First-principles data

crystal  symmetry  functional  energy of formation [eV/atom]
Ag4 As2 Ba1 P2 Sr3  Cm, no. 8  PBEsol  -0.8
Ti1 Zn1 Zr1  P4/mmm, no. 123  r2SCAN+SOC  -0.2
Au2 Hf1  I4/mmm, no. 139  OFR2  -0.6
Au1 Ga2 Mg4 Pt3  C2, no. 5  r2SCAN  -0.7